First-principles data

tetragonal Co2Fe3Ni in P4/mmm, +1.8% [100]/[001] shear strain
functional: EAM (force field)
energy relative to the unstrained structure: 1.390 meV/atom
τ_shear: 2.165 GPa

rhombohedral B4Co3Mn3O12 in R3
functional: PBE+U
formation energy: -2.21 eV atom⁻¹